First-principles data

Crystal	System	Method	Si-O bond distance (bond to the leaving group) [Å]	Modulus of the imaginary frequency ωi [cm⁻¹]	Si···F distance for the bond being formed [Å]	Entering group–reaction centre–leaving group angle [deg]
first transition state in the aqueous cleavage of the Si-O bond of SiF3-OB(OH)2 (a cluster model of borosilicate glass) by HF with H3O⁺	3 further explicit waters, etchant at 1 mol/L, its parts already together, associative path; at this point: Si-F forms and H transfer	B3LYP-D4/C-PCM	1.603	92	2.352	81